Within r2SCAN, monoclinic Ag2Au3Ge (#11) is found to have a zz component of the Ge electric-field-gradient tensor in its principal axis system of 4.26 ×10²¹ V/m², a Ge-site field-gradient asymmetry parameter of 0.13, an absolute value of the nuclear quadrupole coupling constant of germanium of 20.2 MHz and a highest ν_NQR(Ge) of 3.36 MHz. Within r2SCAN, rhombohedral nickel monoaluminide (#148) is found to have a mean Bader basin volume V_Bader of Ni of 17.9 Å^3 and a mean Bader basin volume V_Bader of Al of 5.9 Å^3. orthorhombic Sc4GaAlO (#63) was studied in r2SCAN, where its formation energy per atom equals -1.24 eV/atom. rhombohedral La2YPt9 (#166) was studied in r2SCAN, where its PDOS(E_F) of lanthanum 5d orbitals per eV per atom of La equals 0.51, its PDOS(E_F) of lanthanum 4f orbitals per eV per atom of La equals 0.079, its PDOS(E_F) of yttrium 4d orbitals per eV per atom of Y equals 0.68 and its PDOS(E_F) of platinum 5d orbitals per eV per atom of Pt equals 0.70.